DFT results

Task: estimate the HSE06 hybrid DFT result for coloradoite (HgTe).
Answer: theoretical band gap with spin-orbit coupling 0.00 eV
Experimentally, it has a band gap of 0.0 eV (300 K).

Q: What does HSE06 hybrid DFT give for Ca2C2I (P-1)?
A: The theoretical band gap with spin-orbit coupling is 0.00 eV.

Task: estimate the r2SCAN meta-GGA result for ScPtAlSi (Cmc21).
Answer: theoretical band gap with spin-orbit coupling 0.00 eV

Q: What does r²SCAN+rVV10 give for Y8PtS3 (P63mc)?
A: The theoretical band gap with spin-orbit coupling is 0.00 eV.